DFT results

monoclinic BaIrO3 (C2/m)
functional: r2SCAN
Ir–O nearest-neighbor distance: 2.01 angstrom
Ba–O nearest-neighbor distance: 2.63 angstrom

Ta3Mo5 (Immm), (011) surface plane, top layer Ta, then Mo, Mo, Ta, Mo and Ta
functional: r2SCAN
vacuum work function: 4.19 eV

monoclinic K2SnCl6, (10-2) surface plane, top layer Cl, then KCl
functional: r2SCAN+rVV10
perpendicular relaxation of the outermost chlorine atoms away from the slab's central plane: -0.11 angstrom

Ni0.5Rh1.5Ge (Pnma), random alloy
functional: r2SCAN
formation energy from the elements: -0.41 eV atom⁻¹

C10H12FeN6O2PdS4 (P-1), (110) surface plane, top layer H, then half a plane of H, C, H, HO, S and C, from the bulk band edges
functional: HSE06
ionisation energy: 5.21 eV

BeCN2 (I-42d), substitutional Li on the Be site
functional: r2SCAN with HSE06 band edges
remark: further charges may be stable
zero-phonon line for electron capture in charge state 0: 4.47 eV
dFC (electron capture, initial charge state 0): 0.93 eV
mean phonon energy Eph for capture of an electron by the 0 charge state: 79 meV
lower-bound estimate of the Huang–Rhys parameter S for electron trapping in charge state 0: 11.8
classical CC-diagram barrier to nonradiative electron trapping by a defect of charge 0: 3.35 eV
PL peak position for radiative electron capture by the 0 charge state: 3.54 eV

Sc2BrCl3 (C2/m)
functional: r2SCAN+rVV10
net magnetic moment of the monolayer: 0.00 μB per formula unit
geometric thickness of one layer (without vdW radii): 3.51 angstrom
strain ε of the layer when freed from the bulk: 0.0 %
bulk interlayer spacing: 6.34 angstrom
distance of closest approach between atoms of different layers: 3.51 angstrom

cubic CsK2Sb, vacancy on the Sb sublattice, in the growth that favours it most
functional: r2SCAN+rVV10 with HSE06 band edges
formation energy for EF in the middle of the band gap: 0.94 eV

SnO (Cmce), (110) surface plane, top layer O, then Sn, pattern: 1 of 2 that end so
functional: r2SCAN+rVV10
perpendicular relaxation of the outermost oxygen atoms away from the slab's central plane: -0.18 angstrom

Zn4P6ON12 (I-43m), interstitial H
functional: r2SCAN with HSE06 band edges
transition level ε(+/-) measured from the VBM: 3.08 eV
transition level ε(+/-) measured down from the CBM: 1.56 eV

CaCu2S2 (P-3m1), Mg on Cu's site
functional: r2SCAN with HSE06 band edges
transition level ε(+/0) measured from the VBM: 2.40 eV
transition level ε(+/0) measured down from the CBM: 0.02 eV

LaYO3 (Imma), (120) surface plane, top layer O, then LaYO, from the bulk band edges
functional: HSE06
ionisation energy: 5.45 eV